Calculated properties

Within PET-OMAD-S (machine-learned potential), CuAu-ordered CuInS₂ is found to have a frequency of the lowest Γ-point optical mode (negative values denote imaginary frequencies) of 59.94 1/cm, a Tr(κ_L)/3 at 300 K of 8.825 W/mK, a lattice thermal conductivity perpendicular to the c axis at 300 K of 9.815 W/mK, a κ_ph ∥ c at 300 K of 6.844 W/mK and a κ_l,avg (300 K, no isotope scattering) of 8.879 W/mK. When CuInS2 (chalcopyrite, I-42d) is measured, the thermal conductivity is 0.037 W/(cm K), or 3.7 W/(m K). GaInN₄Sc₂ (Pm) (keeping the Sc₂InAlN₄ lattice) was studied in SOGGA, where its frequency of the lowest Γ-point optical mode (negative values denote imaginary frequencies) equals 96.47 1/cm. Within DFT-r2SCAN, AlGa₂P₂Sb (I4̄m2) (under 1.5 GPa) is found to have a frequency of the lowest Γ-point optical mode (negative values denote imaginary frequencies) of 72.27 1/cm, a Tr(κ_L)/3 at 300 K of 24.06 W/mK, a lattice thermal conductivity perpendicular to the c axis at 300 K of 27.51 W/mK and a κ_l,avg (300 K, no isotope scattering) of 24.55 W/mK. Al₁₀NbW (P312) was studied in DFT-PBEsol, where its frequency of the lowest Γ-point optical mode (negative values denote imaginary frequencies) equals 124.7 1/cm, its 300 K lattice-scattering resistivity in the basal plane equals 18.79 micro-ohm cm, its c-axis electron-phonon resistivity at 300 K equals 36.06 micro-ohm cm, its electron-phonon coupling parameter equals 0.215 and its conduction-electron mean free path at 300 K equals 14.22 nm. Be₂Se₄TeZn₃ (Imm2) was studied in DFT-r2SCAN, where its frequency of the lowest Γ-point optical mode (negative values denote imaginary frequencies) equals 53.98 1/cm, its average ε_∞ equals 6.369 and its isotropically averaged refractive index n(λ → ∞) equals 2.524. Within PET-OMat-S (machine-learned potential), Rh₅W₃ (Amm2) is found to have a frequency of the lowest Γ-point optical mode (negative values denote imaginary frequencies) of 95.52 1/cm. corundum-type V2O3 (R-3c) (-3.6% biaxial strain in the (10-10) plane) was studied in PET-OMat-S (machine-learned potential), where its frequency of the lowest Γ-point optical mode (negative values denote imaginary frequencies) equals 214.9 1/cm. O₆Sc₂SnZn (R3) (+2% [0001] uniaxial strain) was studied in DFT-r2SCAN, where its frequency of the lowest Γ-point optical mode (negative values denote imaginary frequencies) equals 100.5 1/cm, its average ε_∞ equals 4.290, its isotropically averaged refractive index n(λ → ∞) equals 2.071 and its signed birefringence (n_ε − n_ω) equals -0.032. Within MACE-MPA-0 (machine-learned potential), CaCo2SiSb (I4mm) (-1.2% biaxial strain in the (001) plane) is found to have a frequency of the lowest Γ-point optical mode (negative values denote imaginary frequencies) of 134.7 1/cm. chalcopyrite AuInTe₂ (keeping the AgInTe₂ lattice) was studied in DFT-r2SCAN, where its frequency of the lowest Γ-point optical mode (negative values denote imaginary frequencies) equals 16.32 1/cm. Ta2Cr3Mn (R-3m) was studied in MACE-MPA-0 (machine-learned potential), where its frequency of the lowest Γ-point optical mode (negative values denote imaginary frequencies) equals 129.6 1/cm. Within DFT-r2SCAN, Au₂Bi₂CsK₃ (Pm) is found to have a frequency of the lowest Γ-point optical mode (negative values denote imaginary frequencies) of 28.96 1/cm. CdCu₂Se₃SnTe (Cm) (biaxial ε_∥ = -1.5%, (010) plane) was studied in DFT-r2SCAN, where its frequency of the lowest Γ-point optical mode (negative values denote imaginary frequencies) equals 44.30 1/cm. LaPt₂Y (Amm2) was studied in DFT-r2SCAN, where its frequency of the lowest Γ-point optical mode (negative values denote imaginary frequencies) equals 65.85 1/cm. Within DFT-PBEsol, Ba₂S₃Sr (P3̄m1) is found to have a frequency of the lowest Γ-point optical mode (negative values denote imaginary frequencies) of 67.44 1/cm, an average ε_∞ of 5.011, an isotropically averaged refractive index n(λ → ∞) of 2.239 and a signed birefringence (n_ε − n_ω) of 0.006. Cd₃S₂Se₂Zn (R3m) was studied in HISS, where its frequency of the lowest Γ-point optical mode (negative values denote imaginary frequencies) equals 32.22 1/cm. Ga₂STe (P3̄m1) was studied in r2SCAN+D3(BJ), where its frequency of the lowest Γ-point optical mode (negative values denote imaginary frequencies) equals 20.10 1/cm. Within DFT-r2SCAN, Cd₃Hg₂S₄Te (Imm2) ((100) plane strained biaxially by +3%, remaining dimensions unchanged) is found to have a frequency of the lowest Γ-point optical mode (negative values denote imaginary frequencies) of 14.76 1/cm. Within r2SCAN+D3(BJ), ZrSe5 (Cmcm) (-1.6% uniaxial strain along [001]) (remark: doubtful) is found to have a frequency of the lowest Γ-point optical mode (negative values denote imaginary frequencies) of -68.13 1/cm. Within DFT-HSE06, Bi₂PS₃Sc₆ (C2/m) is found to have a frequency of the lowest Γ-point optical mode (negative values denote imaginary frequencies) of 75.72 1/cm. WTa5C6 (C222) was studied in PET-OMat-S (machine-learned potential), where its frequency of the lowest Γ-point optical mode (negative values denote imaginary frequencies) equals 61.30 1/cm. Cd3Zn2S5 (R3m) was studied in DFT-r2SCAN, where its frequency of the lowest Γ-point optical mode (negative values denote imaginary frequencies) equals 30.44 1/cm, its Tr(κ_L)/3 at 300 K equals 6.622 W/mK, its lattice thermal conductivity perpendicular to the c axis at 300 K equals 7.371 W/mK and its κ_l,avg (300 K, no isotope scattering) equals 6.819 W/mK. Within DFT-r2SCAN, Al₄AsNP₂ (Pmm2) (+0.5% [001] uniaxial strain) is found to have a frequency of the lowest Γ-point optical mode (negative values denote imaginary frequencies) of 103.8 1/cm. Ca2ScTaO6 (R-3) was studied in SevenNet-0 (machine-learned potential), where its frequency of the lowest Γ-point optical mode (negative values denote imaginary frequencies) equals -87.50 1/cm.